Simulation summary

compound	symmetry	theory	remark	result
CdZn4SSe4	I-4m2	LDA	-	hole effective mass (harmonic mean over directions) 0.220 m_0
MgB2S4	I4/m	M11-L	-	hole effective mass (harmonic mean over directions) 0.734 m_0
SrYF5	P-1	HLE17	doubtful	hole effective mass (harmonic mean over directions) 8.547 m_0
NaGaGeSe2S2	C2	LDA	-	hole effective mass (harmonic mean over directions) 0.718 m_0; formation energy referenced to the I-4 phases of NaGaGeS4 and NaGaGeSe4 -3.219 meV/atom
CsRbK2OI2	I4mm	PBEsol	doubtful	hole effective mass (harmonic mean over directions) 1.816 m_0
ScIn3O4Cl2Br2	Fmm2	SCAN+rVV10	doubtful	hole effective mass (harmonic mean over directions) 1.677 m_0
Sn2SiGeO8	I-4m2	PBEsol	-	hole effective mass (harmonic mean over directions) 2.751 m_0; GH 80.37 GPa; modulus of elasticity (Hill average) 212.3 GPa; elastic modulus C11 340.6 GPa; elastic modulus C12 73.59 GPa
CsSrBiBr6	P312	r²SCAN+D4	doubtful	hole effective mass (harmonic mean over directions) 9.282 m_0
KCdSbCl6	P312	r²SCAN	doubtful	hole effective mass (harmonic mean over directions) 5.552 m_0
CuBi3O6	P2/m	LDA	doubtful	hole effective mass (harmonic mean over directions) 2.324 m_0
Li2TlI3	P-4m2	LDA	doubtful	hole effective mass (harmonic mean over directions) 0.777 m_0
Rb3ClBr2	P-3m1	LDA	-	hole effective mass (harmonic mean over directions) 1.411 m_0; GH 9.04 GPa; modulus of elasticity (Hill average) 23.74 GPa; elastic modulus C11 33.00 GPa; elastic modulus C12 12.33 GPa